DFT results

Crystal & Symmetry & System & experiment & Method & Remark & Result \\
\hline
K3NaTe2O8 & P-3m1 & - & - & r2SCAN & doubtful: it includes the strain energy of another functional's geometry & formation energy from the elements -1.56 eV atom⁻¹ \\
TiSi & - & (001)-cut slab, ca. 10 Å thick & - & PBEsol & - & workfunction 4.14 eV \\
sinoite (Si2N2O) & - & (010) surface, 5.5 Å thin film & - & HSE06@PBE & - & calculated minimum direct band gap 4.241 eV \\
(110) Fe3CoB2 surface & Fmm2, #42 & 5.4 Å thin film & - & LDA & - & net magnetic moment μ 1.16 μB per atom \\
Li2RhGa & F-43m & (110) surface, 8.4 Å film & - & PET-OMat-S (machine-learned potential) & - & surface energy γ 0.97 J/m^2 \\
Ga2Al2Sb3P & P3m1, #156 & - & - & LAK & doubtful: it includes the strain energy of another functional's geometry & E_mix (ref. GaAlP2 and GaAlSb2, both P3m1) 67.19 meV/atom \\
beta-brass (CuZn) & Pm-3m & (110) surface, 12.4 Å film & bulk CuZn (Pm-3m): band gap = 0 eV (metallic, no gap) & PBE+D3(BJ) & - & calculated band gap 0.00 eV \\
MoGe2 & Pnma & (001) surface, 4.3 Å film & - & PBEsol & - & surface energy γ 2.37 J/m^2 \\
W4SSe7 & Pm, #6 & I_Se center (site 2 of 7), on 1 of 14 sublattice sites & - & LDA & doubtful: it includes the strain energy of another functional's geometry & energy of substitution 1.55 eV \\
(11-20) anti-CdI2-type Ti2O surface & - & 5.9 Å thin film & - & SevenNet-0 (machine-learned potential) & - & surface energy γ 1.58 J/m^2 \\
Pd2LiBi & Fm-3m & (110) surface, 9.1 Å film & - & PBE & - & DOS within ~0.2 eV of E_F 0.449 states/eV per atom \\
Bi2Te3 & R-3m, #166 & two-dimensional structure, 1 ML & Bi2Te3 (R-3m): electron affinity = 5.2 eV & HSE06@PBE & - & electron affinity 4.12 eV \\
(100) Nb2AsP surface & Imm2, #44 & 6.7 Å thin film & - & PBEsol & - & nearest-neighbor distance averaged over all atoms 2.468 Å; extent of the slab's atomic coordinates along the surface normal 5.255 Å; minimum nearest-neighbour distance 2.371 Å \\
GeCSi6 & Pm, #6 & - & - & PBEsol & - & average distance between Ge and its 4 nearest neighbours 2.381 Å; average distance between C and its 4 nearest neighbours 2.025 Å \\
BiSbTe3 & P2/m, #10 & two-dimensional structure, 1 ML & - & optB88-vdW & doubtful: it includes the strain energy of another functional's geometry & formation energy from the elements -0.09 eV atom⁻¹ \\
4H-SiC & P63mc & (10-10) surface, 8.0 Å film, hydrogen-capped & - & HSE06@PBE & - & E_vac − E_VBM 5.64 eV \\
TaNbN2 & - & (10-10)-cut slab, ca. 10 Å thick & - & LDA & - & DOS within ~0.2 eV of E_F 0.408 states/eV per atom \\
gamma-MoC & P-6m2 & (11-20) surface, 5.8 Å film & - & PBE & - & surface energy γ 3.29 J/m^2 \\
Al3GaAs4 & P-43m, #215 & - & - & MACE-MPA-0 (machine-learned potential) & - & average volume per atom 23.5 A^3/atom \\
Co2ZrSi2 & Fmmm, #69 & neutral V_Co center, 25-atom supercell, -1% in-plane biaxial strain, (110)-oriented in the ordered crystal's frame & - & r2SCAN & - & DOS within ~0.4 eV of E_F 0.503 states/eV per atom \\
LiNbO3-type LiTaO3 & - & neutral O_i center, 40 atoms per supercell, pure elements as reference & - & SCAN & doubtful: it includes the strain energy of another functional's geometry & formation enthalpy 1.79 eV \\
In4Al2As3Sb3 & P3m1 & neutral Sb-on-In antisite (site 1 of 4), 36-atom cell & - & HSEsol & - & net spin magnetic moment per cell 0.019 μ_B; maximum site-projected spin moment 0.002 μ_B \\
(0001) alpha-quartz SiO2 surface & P3121, #152 & 9.2 Å thin film & SiO2 (amorphous): ionisation energy = 9.4 eV & PBE & - & E_vac − E_VBM 8.37 eV \\
NiSi & Pmmn & (010) surface, 4.9 Å film & - & PW91 & doubtful: it includes the strain energy of another functional's geometry & surface energy γ 1.59 J/m^2 \\